Calculated properties

1. Ru(0001) slab with an ordered (2×2) overlayer of O adatoms in threefold hcp positions (¼ monolayer), surface Ru atom (bonded to 2 H and 9 Ru, and to Si of the adsorbate; 1.0 Å below the adsorbate-free surface's top heavy atom) beside reacted SiH3Cl (split into ClHSi (on O and Ru) and 2 × H (on Ru)), coverage 0.99 per nm²: PBEsol ΔSCF on r2SCAN+rVV10 geometries (remark: its lab check passed, but had no case like this; other products may be lower) Fermi-referenced Ru 3d5/2 XPS binding energy calibrated to a single measured peak 279.76 eV, Ru 3d5/2 chemical shift referenced to the substrate's own Ru 3d5/2 line -0.23 eV